Calculated properties

| crystal | space group | method | result |
|---|---|---|---|
| NiSi2Sr2 | P2_1/m, no. 11 | r2SCAN meta-GGA | mass density 3.76 g/cm³; energy relative to competing phases 84 meV atom⁻¹; atomization energy per atom 3.98 eV/atom; D(EF) 0.28 per eV per atom |
| BaSr2AlO4F | I4/mcm | r2SCAN meta-GGA | mass density 5.26 g/cm³; atomization energy per atom 5.75 eV/atom |
| Ho5Ir4Si10 | P4/mbm, no. 127 | r2SCAN meta-GGA | mass density 9.30 g/cm³; energy relative to competing phases 20 meV atom⁻¹; D(EF) 0.35 per eV per atom |
| VRe2N2 | P63/mmc | r2SCAN meta-GGA | mass density 14.61 g/cm³; energy relative to competing phases -13 meV atom⁻¹; atomization energy per atom 6.48 eV/atom; D(EF) 0.26 per eV per atom |
| ScSnF5·H2O | Cm, no. 8 | r2SCAN+rVV10 | mass density 3.34 g/cm³; energy relative to competing phases 33 meV atom⁻¹; atomization energy per atom 4.69 eV/atom |
| AgB8Hf2In5O24 | R-3, no. 148 | r2SCAN meta-GGA | mass density 5.81 g/cm³; energy relative to competing phases 21 meV atom⁻¹; atomization energy per atom 6.10 eV/atom |
| KAg23YNi7F48 | P-1 | r2SCAN+U | mass density 5.94 g/cm³ |
| F6NaNb | R-3, no. 148 | r2SCAN meta-GGA | mass density 2.88 g/cm³; energy relative to competing phases -48 meV atom⁻¹; atomization energy per atom 4.96 eV/atom |
| O7Pa2Sr2 | Fd-3m, no. 227 | r2SCAN meta-GGA | mass density 6.81 g/cm³; energy relative to competing phases 58 meV atom⁻¹; atomization energy per atom 6.95 eV/atom |
| Ga2Ge2O7 | P2_1/c, no. 14 | r2SCAN meta-GGA | mass density 5.02 g/cm³; energy relative to competing phases 56 meV atom⁻¹; atomization energy per atom 4.91 eV/atom |
| O39SSr16W8 | P1, no. 1 | r2SCAN meta-GGA | mass density 6.38 g/cm³; energy relative to competing phases 42 meV atom⁻¹; atomization energy per atom 6.13 eV/atom |
| MgBeHfO4 | Pnma | r2SCAN meta-GGA | mass density 6.13 g/cm³; energy relative to competing phases 108 meV atom⁻¹; atomization energy per atom 6.55 eV/atom |